When C16H18NPS2 (P-1) is calculated with r2SCAN with spin–orbit coupling, the valence spin splitting is 0.00 meV, the valence spin splitting coefficient α is 0.00 eV Å, the conduction spin splitting is 0.00 meV and the conduction spin splitting coefficient α is 0.00 eV Å.

We ran r²SCAN on Pt6Ga8Al (R-3) and found that its shear modulus is 52.4 GPa, its Young's modulus is 141 GPa, its Poisson ratio is 0.35, its density is 11.9 g/cm³, its hydrostatic bulk modulus is 152 GPa and its universal anisotropy index is 0.09.

We ran r²SCAN on Ba2CaZn3Ge4 (P-4m2) and found that its mean Bader basin volume (Ba) is 26.9 Å³, its mean Bader basin volume (Ca) is 14.1 Å³, its mean Bader basin volume (Zn) is 19.0 Å³ and its mean Bader basin volume (Ge) is 28.3 Å³.

When Ru2HfAl (P4/mmm) is calculated with r²SCAN, the elastic constant (C11) is 334 GPa, the elastic constant (C12) is 172 GPa, the elastic constant (C13) is 134 GPa, the elastic constant (C33) is 371 GPa, the elastic constant (C44) is 95.4 GPa and the elastic constant (C66) is 124 GPa.